Computed values

formula  method  remark  result
O vacancy occupied by two H in amorphous Ga-Zn oxide with Ga:Zn = 1:5  HISS  a learned potential made the glass; not checked against measurements  standard deviation of the (+2/0) charge transition level over sites 0.40 eV; σ of ε(+2/0) over sites, after any downhill hop at each charge 0.40 eV
H at an interstitial site in amorphous InGaZnO4 formed by cooling at 270 K/ps  HISS  a learned potential made the glass; not checked against measurements; some of its traps are shallow in r2SCAN, and may ionise in a larger cell  standard deviation of the (+1/-1) charge transition level over sites 0.24 eV; σ of ε(+1/-1) over sites, after any downhill hop at each charge 0.22 eV
O at an interstitial site in amorphous In-Zn oxide (In:Zn = 5:1 at. ratio)  DFT-HSE06  a learned potential made the glass; not checked against measurements, and a related check on crystals missed  standard deviation of the (0/-2) charge transition level over sites 0.16 eV; site-to-site spread (1σ) in the (0/-2) defect level position above E_v 0.21 eV
N_O in amorphous In-Ga oxide (In:Ga = 2:1)  DFT-r2SCAN  a learned potential made the glass; not checked against measurements, and a related check on crystals missed  standard deviation of the (+1/-1) charge transition level over sites 0.27 eV; site-to-site spread (1σ) in the (+1/-1) defect level position above E_v 0.24 eV
oxygen vacancy in amorphous In–Ga–Zn–O (In:Ga:Zn = 5:1:3)  DD-PBE0  a learned potential made the glass; not checked against measurements; leaves out sites that trap nothing; some of its traps are shallow in r2SCAN, and may ionise in a larger cell  standard deviation of the (+2/0) charge transition level over sites 0.22 eV; σ of ε(+2/0) over sites, after any downhill hop at each charge 0.25 eV; site-to-site spread (SD) of the +2/0 CTL, both charge states held at one site 0.23 eV
an O vacancy in amorphous In-Ga-Zn oxide (In:Ga:Zn = 2:1:1)  DFT-HSE06  a learned potential made the glass; not checked against measurements; the RPA puts such levels lower in energy; some of its traps are shallow in r2SCAN, and may ionise in a larger cell  standard deviation of the (+2/0) charge transition level over sites 0.35 eV; σ of ε(+2/0) over sites, after any downhill hop at each charge 0.32 eV; site-to-site spread (SD) of the +2/0 CTL, both charge states held at one site 0.30 eV
interstitial H in amorphous In-Ga-Zn-O with an In:Ga:Zn atomic ratio of 1:3:6  HSE06 (relaxed in HSE06)  a learned potential made the glass; not checked against measurements; the RPA puts such levels lower in energy; some of its traps are shallow in r2SCAN, and may ionise in a larger cell  standard deviation of the (+1/-1) charge transition level over sites 0.21 eV; σ of ε(+1/-1) over sites, after any downhill hop at each charge 0.21 eV
interstitial O in amorphous In-Ga-Zn oxide (In:Ga:Zn = 4:1:1)  HISS  a learned potential made the glass; not checked against measurements, and a related check on crystals missed  standard deviation of the (0/-2) charge transition level over sites 0.28 eV; site-to-site spread (1σ) in the (0/-2) defect level position above E_v 0.28 eV
N on O's site in amorphous In-Ga-Zn oxide (In:Ga:Zn = 5:1:6)  DD-PBE0  a learned potential made the glass; not checked against measurements, and a related check on crystals missed  standard deviation of the (+1/-1) charge transition level over sites 0.31 eV; site-to-site spread (1σ) in the (+1/-1) defect level position above E_v 0.31 eV
hydrogen-occupied oxygen vacancy (one H) in a-In-Ga-Zn-O, metal atomic ratio In:Ga:Zn = 1:3:2  DFT-HSE06  a learned potential made the glass; not checked against measurements; the RPA puts such levels lower in energy; some of its traps are shallow in r2SCAN, and may ionise in a larger cell  standard deviation of the (+1/-1) charge transition level over sites 0.33 eV; σ of ε(+1/-1) over sites, after any downhill hop at each charge 0.28 eV
O at an interstitial site in amorphous In-Ga oxide (In:Ga = 1:1 at. ratio)  DD-PBE0  a learned potential made the glass; not checked against measurements, and a related check on crystals missed  standard deviation of the (0/-2) charge transition level over sites 0.18 eV; site-to-site spread (1σ) in the (0/-2) defect level position above E_v 0.18 eV
O vacancy occupied by two H in amorphous In-Zn oxide with In:Zn = 1:3  DFT-r2SCAN  a learned potential made the glass; not checked against measurements; the RPA puts such levels lower in energy  standard deviation of the (+2/0) charge transition level over sites 0.20 eV; σ of ε(+2/0) over sites, after any downhill hop at each charge 0.12 eV
O vacancy occupied by two H in amorphous In-Ga oxide with In:Ga = 3:1  HSE06 (relaxed in HSE06)  a learned potential made the glass; not checked against measurements; the RPA puts such levels lower in energy  standard deviation of the (+2/0) charge transition level over sites 0.15 eV; σ of ε(+2/0) over sites, after any downhill hop at each charge 0.14 eV
N_O in amorphous In-Ga-Zn-O (In:Ga:Zn = 1:1:2)  DFT-HSE06  a learned potential made the glass; not checked against measurements, and a related check on crystals missed; a single hole may be bound too weakly  standard deviation of the (+1/0) charge transition level over sites 0.48 eV; standard deviation of the (0/-1) charge transition level over sites 0.32 eV; site-to-site spread (1σ) in the (+1/0) defect level position above E_v 0.48 eV; site-to-site spread (1σ) in the (0/-1) defect level position above E_v 0.30 eV
single H trapped at an O vacancy in amorphous In–Ga–O with an In:Ga cation ratio of 1:5  HSE06 (relaxed in HSE06)  a learned potential made the glass; not checked against measurements; the RPA puts such levels lower in energy; some of its traps are shallow in r2SCAN, and may ionise in a larger cell  standard deviation of the (+1/-1) charge transition level over sites 0.26 eV; σ of ε(+1/-1) over sites, after any downhill hop at each charge 0.29 eV
interstitial H in amorphous In-Ga-Zn-O with an In:Ga:Zn atomic ratio of 1:4:1  DFT-r2SCAN  a learned potential made the glass; not checked against measurements; the RPA puts such levels lower in energy; some of its traps are shallow in r2SCAN, and may ionise in a larger cell  standard deviation of the (+1/-1) charge transition level over sites 0.17 eV; σ of ε(+1/-1) over sites, after any downhill hop at each charge 0.15 eV
interstitial H in amorphous In-Ga-Zn-O with an In:Ga:Zn atomic ratio of 10:1:1  HISS  a learned potential made the glass; not checked against measurements  site-to-site standard deviation of the charge transition level ε(+1/-1) with the -1 state restricted to the hydride 0.24 eV
amorphous Ga2O3 containing an H_i defect  HISS  a learned potential made the glass; not checked against measurements  standard deviation of the (+1/-1) charge transition level over sites 0.21 eV; σ of ε(+1/-1) over sites, after any downhill hop at each charge 0.19 eV; site-to-site standard deviation of the charge transition level ε(+1/-1) with the -1 state restricted to the hydride 0.23 eV
N_O in amorphous In-Ga-Zn-O (In:Ga:Zn = 3:1:2)  DD-PBE0  a learned potential made the glass; not checked against measurements, and a related check on crystals missed; a single hole may be bound too weakly  standard deviation of the (+1/0) charge transition level over sites 0.51 eV; standard deviation of the (0/-1) charge transition level over sites 0.53 eV; site-to-site spread (1σ) in the (+1/0) defect level position above E_v 0.50 eV; site-to-site spread (1σ) in the (0/-1) defect level position above E_v 0.57 eV
H at an interstitial site in amorphous Ga-Zn oxide (Ga:Zn = 2:1 at. ratio)  HSE06 (relaxed in HSE06)  a learned potential made the glass; not checked against measurements; the RPA puts such levels lower in energy  standard deviation of the (+1/-1) charge transition level over sites 0.19 eV; σ of ε(+1/-1) over sites, after any downhill hop at each charge 0.20 eV; site-to-site standard deviation of the charge transition level ε(+1/-1) with the -1 state restricted to the hydride 0.21 eV
an O vacancy in amorphous Ga-Zn oxide (Ga:Zn = 5:1)  DD-PBE0  a learned potential made the glass; not checked against measurements  standard deviation of the (+2/0) charge transition level over sites 0.31 eV; σ of ε(+2/0) over sites, after any downhill hop at each charge 0.31 eV; site-to-site spread (SD) of the +2/0 CTL, both charge states held at one site 0.30 eV
interstitial H in amorphous In-Ga-Zn-O with an In:Ga:Zn atomic ratio of 2:2:1  HSE06 (relaxed in HSE06)  a learned potential made the glass; not checked against measurements; the RPA puts such levels lower in energy  site-to-site standard deviation of the charge transition level ε(+1/-1) with the -1 state restricted to the hydride 0.24 eV
F_O in amorphous In-Zn oxide (In:Zn = 1:5)  DFT-r2SCAN  a learned potential made the glass; not checked against measurements; some of its traps are shallow in r2SCAN, and may ionise in a larger cell  standard deviation of the (+1/-1) charge transition level over sites 0.22 eV
V_O-2H complex in a-InGaZnO with In:Ga:Zn = 2:3:1  DD-PBE0  a learned potential made the glass; not checked against measurements  standard deviation of the (+2/0) charge transition level over sites 0.17 eV; σ of ε(+2/0) over sites, after any downhill hop at each charge 0.20 eV